First-principles data

1. rhombohedral ZnHgTeSe (#160): Stillinger-Weber (force field) bulk modulus 56 GPa
2. Fe2Ni2Co (P4/m), 1 + 1 superlattice: SevenNet-l3i5 (machine-learned potential) bulk modulus 196 GPa
3. BaLaAl2Si2 (P6mm), 1 + 1 superlattice: PET-OMAD-S (machine-learned potential) bulk modulus 50 GPa
4. trigonal Cd₄TeSSe₂ (#156), m/n superlattice, m = 1, n = 1: Stillinger-Weber (force field) bulk modulus 51 GPa